Calculated properties

crystal, case, method, remark, E_vac − E_VBM [eV]
ZrTiSn2Se8, "sheet, on the lattice of ZrTiSn2S8", DFT-PBEsol, -, 5.33
Bi3SbTe6, "atomically thin sheet, uniaxially strained by +1% along a shortest lattice vector", HSE06@PBE, -, 5.55
Ba5SnO6, sheet, DFT-PBE, doubtful, 1.53
ScSbSeTe2, "atomically thin sheet, biaxial strain ε_∥ = +2%", DFT-PBEsol, doubtful, 5.27
GeSe, "atomically thin sheet, biaxial strain ε_∥ = +0.5%", DFT-PBEsol, -, 4.36
InCl3, atomically thin sheet, DFT-PBE, -, 8.21
Sb2Se3, "atomically thin sheet, biaxial strain ε_∥ = +2%", MS2, -, 5.38
ordered Sb2Se0.5Te2.5, "atomically thin sheet, biaxial strain ε_∥ = +2%", PBEsol+SOC, -, 5.09